## O dangling bond (backed by one Si) with Cl in place of the O near the interface of SiO2 on Si(001), in the amorphous SiO2, 4.0 Å away from interface 1
r²SCAN results
remark: one site in one model; not checked against measurements
passivation reaction energy (negative if exothermic) exchanging atoms with Cl2 molecules and O2 molecules (Fermi level at mid-gap of Si): 0.26 eV